Simulation summary

Crystal, Space group, Functional, Bulk modulus [GPa]
triclinic C9H12O5, "P-1, No. 2", r2SCAN+rVV10, 15
Rh4Cu2B3, Amm2, r²SCAN, 238